First-principles data

MnNiPdAl in F-43m
functional: DFT-r2SCAN
magnetisation: 1.00 T
spin polarisation at Fermi level: -38 %